DFT results

[rev-vdW-DF2] (101)-oriented alpha-cristobalite SiO2 with 4.9 Q3 Si-OH surface sites per nm², band of the symmetric N-C stretch of CH3 bonded to N (2 modes per cell) at the reacting site after the step O-H* + HfCp(NMe2)3 → O-Hf(C5H5)(NMe2)2* + HNMe2, 1.6 nm² surface cell (remark: such values missed their lab check in r2SCAN+rVV10; the product may have lower forms): mean harmonic wavenumber weighted by IR intensity = 921 1/cm